According to HSE06, a regular Si-Si bond with added F near the interface of SiO2 on Si(001) (model 3) (1.6 Å into the Si from interface 1) (remark: one site in one model; the passivant doesn't stay bonded at the defect; the defect moves or rebonds away from this site; not checked against measurements) has a binding energy (positive if bound) relative to a free F atom (charge +1 before and after) of 5.47 eV, a binding energy (positive if bound) relative to a free F atom (charge 0 before and after) of 4.28 eV, a binding energy (positive if bound) relative to a free F atom (Fermi level at the VBM of Si) of 4.47 eV, a binding energy (positive if bound) relative to a free F atom (Fermi level at mid-gap of Si) of 4.28 eV and a binding energy (positive if bound) relative to a free F atom (Fermi level at the CBM of Si) of 4.34 eV.
According to HSE06, an O vacancy with added F near the interface of amorphous Al2O3 on amorphous InGaZnO4 (0.7 Å into the amorphous InGaZnO4 from interface 2) (remark: one site in one model; not checked against measurements) has a binding energy (positive if bound) relative to a free F atom (charge +1 before and after) of 7.36 eV.
At the HSE06 level, V_O + F near the interface of a-HfO2 on a-InGa3Zn2O8 (z = 0.1 Å into amorphous HfO2, with z = 0 at interface 2) (remark: one site in one model; not checked against measurements) shows a binding energy (positive if bound) relative to a free F atom (charge +1 before and after) of 5.79 eV.
According to HSE06, V_O + F near the interface of a-Al2O3 on a-InGaZn4O7 (z = 0.4 Å into amorphous Al2O3, with z = 0 at interface 2) (remark: one site in one model; a nearby site is lower; a lower state of another sort isn't counted; includes a wider rearrangement of the stack; an unsure charge correction; a lower structure may be missing; not checked against measurements) has a binding energy (positive if bound) relative to a free F atom (Fermi level at the VBM of amorphous InGaZn4O7) of 2.60 eV, a binding energy (positive if bound) relative to a free F atom (Fermi level at mid-gap of amorphous InGaZn4O7) of 3.84 eV and a binding energy (positive if bound) relative to a free F atom (Fermi level at the CBM of amorphous InGaZn4O7) of 5.07 eV.
According to HISS, DB_As + F (As back-bonded to 2 Ga and 1 In) near the Al2O3/In0.5Ga0.5As(110) interface (0.6 Å into In0.5Ga0.5As from interface 1 (top (110) face of In0.5Ga0.5As, in contact with Al2O3)) (remark: one site in one model; the defect moves or rebonds away from this site; the site was built around H, so may be tight; a lower structure may be missing; the passivant doesn't stay bonded at the defect; not checked against measurements) has a binding energy (positive if bound) relative to a free F atom (charge 0 before and after) of 4.58 eV, a binding energy (positive if bound) relative to a free F atom (charge -1 before and after) of 4.60 eV, a binding energy (positive if bound) relative to a free F atom (Fermi level at the VBM of In0.5Ga0.5As) of 4.58 eV, a binding energy (positive if bound) relative to a free F atom (Fermi level at mid-gap of In0.5Ga0.5As) of 4.91 eV and a binding energy (positive if bound) relative to a free F atom (Fermi level at the CBM of In0.5Ga0.5As) of 5.33 eV.
At the HISS level, an O vacancy with added F near the interface of amorphous Al2O3 on amorphous SiO2 (1.2 Å into the amorphous Al2O3 from interface 1) (remark: one site in one model; not checked against measurements) shows a binding energy (positive if bound) relative to a free F atom (charge +1 before and after) of 7.37 eV and a binding energy (positive if bound) relative to a free F atom (Fermi level at the CBM of amorphous Al2O3) of 5.04 eV.
According to r²SCAN, an extra F atom at the dangling bond of a Si atom bound to three C atoms near the interface of SiO2 on the (0001) and (000-1) faces of 4H-SiC (4H-SiC(0001) Si-face/SiO2, interface no. 1, 0.8 Å on the semiconductor side) (remark: one site in one model; the site was built around H, so may be tight; a lower structure may be missing; not checked against measurements) has a binding energy (positive if bound) relative to a free F atom (charge 0 before and after) of 6.07 eV, a binding energy (positive if bound) relative to a free F atom (Fermi level at the VBM of 4H-SiC) of 4.80 eV, a binding energy (positive if bound) relative to a free F atom (Fermi level at mid-gap of 4H-SiC) of 6.07 eV and a binding energy (positive if bound) relative to a free F atom (Fermi level at the CBM of 4H-SiC) of 6.07 eV.
At the HISS level, V_O + F near the interface of a-HfO2 on a-InGaZnO4 (z = 6.3 Å into amorphous InGaZnO4, with z = 0 at interface 1) (remark: one site in one model; not checked against measurements) shows a binding energy (positive if bound) relative to a free F atom (charge +1 before and after) of 6.06 eV.
According to HISS, an O vacancy with added F near the interface of amorphous Al2O3 on β-Ga2O3(-201) (z = 1.1 Å into amorphous Al2O3, with z = 0 at interface 1) (remark: one site in one model; a lower structure may be missing; not checked against measurements) has a binding energy (positive if bound) relative to a free F atom (Fermi level at the VBM of β-Ga2O3) of 2.89 eV and a binding energy (positive if bound) relative to a free F atom (Fermi level at mid-gap of β-Ga2O3) of 5.56 eV.
According to HISS, the F-decorated •Ge≡Ge_3 center in the near-interface region of an Al2O3/Ge(001) stack (d = 0.3 Å into Ge, interface 1: upper Ge(001)/Al2O3) (remark: one site in one model; includes a wider rearrangement of the stack; the site was built around H, so may be tight; a lower structure may be missing; the passivant also bonds to other atoms; not checked against measurements) has a binding energy (positive if bound) relative to a free F atom (Fermi level at the VBM of Ge) of 3.36 eV, a binding energy (positive if bound) relative to a free F atom (Fermi level at mid-gap of Ge) of 3.83 eV and a binding energy (positive if bound) relative to a free F atom (Fermi level at the CBM of Ge) of 4.29 eV.
According to HSE06, V_O + F near the interface of a-Al2O3 on a-In3GaZn2O8 (z = 1.3 Å into amorphous Al2O3, with z = 0 at interface 1) (remark: one site in one model; a nearby site is lower; a lower state of another sort isn't counted; a lower structure may be missing; not checked against measurements) has a binding energy (positive if bound) relative to a free F atom (Fermi level at the VBM of amorphous In3GaZn2O8) of 3.41 eV, a binding energy (positive if bound) relative to a free F atom (Fermi level at mid-gap of amorphous In3GaZn2O8) of 4.54 eV and a binding energy (positive if bound) relative to a free F atom (Fermi level at the CBM of amorphous In3GaZn2O8) of 5.67 eV.
According to r²SCAN, the F-decorated •Ge≡Ge_3 center in the near-interface region of a HfO2/Ge(001) stack (interface 2 (lower Ge(001) face in contact with HfO2), 0.6 Å into the Ge) (remark: one site in one model; the site was built around H, so may be tight; a lower structure may be missing; the passivant also bonds to other atoms; not checked against measurements) has a binding energy (positive if bound) relative to a free F atom (charge 0 before and after) of 5.03 eV, a binding energy (positive if bound) relative to a free F atom (Fermi level at the VBM of Ge) of 4.79 eV, a binding energy (positive if bound) relative to a free F atom (Fermi level at mid-gap of Ge) of 4.66 eV and a binding energy (positive if bound) relative to a free F atom (Fermi level at the CBM of Ge) of 4.53 eV.
According to HISS, V_O + F near the interface of a-HfO2 on a-InGaZn4O7 (z = 6.7 Å into amorphous InGaZn4O7, with z = 0 at interface 1) (remark: one site in one model; not checked against measurements) has a binding energy (positive if bound) relative to a free F atom (charge +1 before and after) of 6.22 eV.
According to r²SCAN, C_O with added F near the a-HfO2/a-In2O3 interface (z = 6.4 Å into amorphous In2O3, with z = 0 at interface 1) (remark: one site in one model; includes a wider rearrangement of the stack; an unsure charge correction; not checked against measurements) has a binding energy (positive if bound) relative to a free F atom (Fermi level at the VBM of amorphous In2O3) of 0.77 eV, a binding energy (positive if bound) relative to a free F atom (Fermi level at mid-gap of amorphous In2O3) of 1.33 eV and a binding energy (positive if bound) relative to a free F atom (Fermi level at the CBM of amorphous In2O3) of 1.89 eV.
According to HSE06, an O vacancy with added F near the interface of amorphous Al2O3 on bixbyite In2O3(001) (0.0 Å into the bixbyite In2O3 from interface 1) (remark: one site in one model; not checked against measurements) has a binding energy (positive if bound) relative to a free F atom (charge +1 before and after) of 6.79 eV, a binding energy (positive if bound) relative to a free F atom (Fermi level at the VBM of bixbyite In2O3) of 4.14 eV, a binding energy (positive if bound) relative to a free F atom (Fermi level at mid-gap of bixbyite In2O3) of 5.45 eV and a binding energy (positive if bound) relative to a free F atom (Fermi level at the CBM of bixbyite In2O3) of 6.14 eV.
At the r²SCAN level, V_O + F near the interface of a-HfO2 on a-In3GaZn2O8 (z = 1.2 Å into amorphous In3GaZn2O8, with z = 0 at interface 1) (remark: one site in one model; not checked against measurements) shows a binding energy (positive if bound) relative to a free F atom (charge +1 before and after) of 5.68 eV.